Crystal  Space group  Case  Functional  Density of states within about 0.2 eV of the Fermi energy [states/eV per atom]
strontium disilicide(110) surface  I4₁/amd  7.7 Å slab  PBE+D3(BJ)  0.460